According to r2SCAN, InGaZnO$_{4}$ (space group R3m) doped with 3.1×10²¹ cm⁻³ Ti on 25% of the In sites (crystalline, Ga and Zn in distinct layers, ordered neutral dopants, lattice constants fixed at pristine r2SCAN values, SOC neglected) (remark: the same calculation in HSE06 missed its lab check; dopant states pin the Fermi level, so the carrier count is an estimate) has an optical effective mass for E ∥ c (pure host, rigid bands, equal electron count) of 0.360 m₀ and an optical effective mass perpendicular to the c axis (undoped host, rigid bands, same electron concentration) of 0.358 m₀.
At the a mean-field microkinetic model on r²SCAN+rVV10//rev-vdW-DF2 (worse than guessing on published processes) level, Mo thermal ALD on Mo(110) with a CpMoH(CO)3–O$_{2}$–CH$_{3}$OH dosing sequence (doses: 10 Pa for 2 s then 100 Pa for 10 s then 100 Pa for 10 s, with 5 s purges) (remark: this model missed its lab check; the model has no sink for the precursor's carbon, so any that stays limits growth; saturation is unsure, as dense layers rebuild the surface; self-limited growth, with solid MoO2 favoured) shows a net number of Mo atoms deposited per unit area per cycle at 200 °C of 0.55 atoms/nm² and a net number of Mo atoms deposited per unit area per cycle at 300 °C of 0.39 atoms/nm².
According to r2SCAN, interstitial H in amorphous In-Ga-Zn-O with an In:Ga:Zn atomic ratio of 2:1:1 (averaged over samples, E$_{F}$ at the CBM, relative to ½H$_{2}$) (remark: a learned potential made the glass; not checked against measurements) has a formation energy of the most favorable site in the +1 charge state of -1.39 eV and a formation energy at the most stable site in charge state -1 (hydride only at charge -1) of 0.91 eV.
According to HSE06 (partly with r²SCAN force constants) + T-matrix, the point defect Pt$_{C}$ in 3C-SiC (charge state +1, 1 unpaired electron) (remark: not checked against measurements; the defect's scattering is probably a little low; a weak resonance can come from the cell's size; leaves out scattering by the defect's spin or reorientation; from a small supercell, whose images affect the defect strongly) has a phonon frequency at the scattering resonance of 2.6 THz.
At the PBE0-D3(BJ)//ωB97X-D3(BJ) level, the gas-phase ligand exchange Cu(dmap)2 + Si2H6 → CuH(dmap) + CH3N(CH3)CH2CH(CH3)OSiH2SiH3 (dmap: 1-dimethylamino-2-propoxide) (remark: not checked against measurements; the saddle lies below the separated products) shows an enthalpy barrier at 298 K with respect to the free reactants on the doublet potential energy surface of 9.0 kJ mol⁻¹.
At the PBEsol level, cleavage on the (100) plane of Fe in Im$\bar{3}$m, No. 229 (cleaved between atomic layers spaced 1.39 Å apart) shows a decohesion stress at 1.4 Å opening without atomic relaxation of 20.5 GPa, a decohesion stress at 1.9 Å opening without atomic relaxation of 12.6 GPa, a decohesion stress at 2.6 Å opening without atomic relaxation of 5.92 GPa and a decohesion stress at 3.6 Å opening without atomic relaxation of 1.59 GPa.
At the ωB97M-V//PBE0-D3(BJ) level, gaseous W(C2H4)(CO)5 shows a ground-state spin multiplicity of 1.
At the DD-RSH-CAM level, interstitial Au in wurtzite AlN in P63mc (remark: a lower state may be missing; a further charge may be stable; this method missed its lab check) shows a maximum stable charge state of 3 e and a lowest value of q among the stable charge states of -1 e.